V7Tc7Ni3Al4B14 (Amm2) by GGA-PBEsol → calculated density 7.12 g/cm³, energy above the convex hull of competing phases 17 meV per atom, electronic DOS g(EF) 0.48 per eV per atom
chalcopyrite ZnSnN2 by GGA-PBEsol → modulus of rigidity (G) 65 GPa, Young's modulus E 170 GPa